First-principles data

formula & case & theory & remark & result \\
\hline
interstitial H near the interface of Si3N4 on GaN(1-100) & 3.4 Å into the amorphous Si3N4 from interface 2, bonded to 1 N at charge +1, bonded to 1 Si at charge -1 & hybrid DFT (HSE06) & one site in one model; one charge is only metastable; the H stays a proton, with its electrons on the stack's own atoms; not converged with the cell's size; this method missed its lab check; includes rebonding & vertical transition level relative to the valence band maximum of GaN, q = 0 → +1 1.65 eV; relaxation energy after the vertical transition from charge 0 to +1 2.95 eV; mass-weighted distortion ΔQ (+1/0) 9.0 amu^½ Å \\
O interstitial near SiO$_2$ on both polar faces of GaN & 0.2 Å into the GaN from interface 1, the Ga face, (0001), of GaN against SiO2, bonded to 4 Ga at charge +2, bonded to 3 Ga at charge -2 & hybrid DFT (HSE06) & one site in one model; not converged with the cell's size; its depth differs with its charge; this method missed its lab check & vertical transition level relative to the valence band maximum of GaN, q = -1 → -2 3.91 eV; relaxation energy after the vertical transition from charge -1 to -2 1.26 eV; vertical transition level relative to the valence band maximum of GaN, q = -2 → -1 1.49 eV; relaxation energy after the vertical transition from charge -2 to -1 1.16 eV; mass-weighted distortion ΔQ (-1/-2) 3.0 amu^½ Å \\
O interstitial defect near the Al$_2$O$_3$–GaN(0001) interface & 2.2 Å into the GaN from interface 1, the Ga face, (0001), of GaN against Al2O3, bonded to 4 Ga at charge +2, bonded to 3 Ga at charge -2 & hybrid DFT (HSE06) & one site in one model; includes a wider rearrangement of the stack; the defect moves or rebonds away from this site; its depth differs with its charge; this method missed its lab check; includes rebonding & vertical transition level relative to the valence band maximum of GaN, q = +2 → +1 2.50 eV; relaxation energy after the vertical transition from charge +2 to +1 1.54 eV; mass-weighted distortion ΔQ (+2/+1) 19.8 amu^½ Å \\
O-vacancy defect near the interface between Al$_2$SiO$_5$ and GaN(0001) & 1.5 Å deep in amorphous Al$_2$SiO$_5$, from the N-face GaN(000$\bar{1}$) interface (no. 2), at a site with bonds to 2 Al and 1 Si & hybrid DFT (HSE06) & one site in one model; one charge is only metastable; the defect moves or rebonds away from this site; its rebonding leaves an atom further out short of a bond; a lower structure may be missing; this method missed its lab check; includes rebonding & vertical transition level relative to the valence band maximum of GaN, q = +1 → +2 0.63 eV; mass-weighted distortion ΔQ (+2/+1) 8.7 amu^½ Å \\
N-vacancy defect near the interface between HfO$_2$ and GaN(0001) & 6.2 Å into the GaN from interface 2 (N-face (000$\bar{1}$) GaN against HfO$_2$), site bonded to 4 Ga & hybrid DFT (HSE06) & one site in one model; this method missed its lab check & vertical transition level relative to the valence band maximum of GaN, q = +1 → 0 3.79 eV; relaxation energy after the vertical transition from charge +1 to 0 0.70 eV; vertical transition level relative to the valence band maximum of GaN, q = 0 → +1 2.24 eV; relaxation energy after the vertical transition from charge 0 to +1 0.85 eV; mass-weighted distortion ΔQ (+1/0) 3.7 amu^½ Å \\
missing aluminum atom near the interface of Al$_{0.25}$Ga$_{0.75}$N coherently grown on GaN(0001) & 1.0 Å inside Al$_{0.25}$Ga$_{0.75}$N, measured from interface 2 with the N-polar (000$\bar{1}$) face of GaN, bonded to 4 N & hybrid DFT (HSE06) & one site in one model; this method missed its lab check & vertical transition level relative to the valence band maximum of GaN, q = -1 → -2 2.38 eV; relaxation energy after the vertical transition from charge -1 to -2 0.62 eV; vertical transition level relative to the valence band maximum of GaN, q = -2 → -1 1.23 eV; relaxation energy after the vertical transition from charge -2 to -1 0.53 eV; mass-weighted distortion ΔQ (-1/-2) 1.8 amu^½ Å \\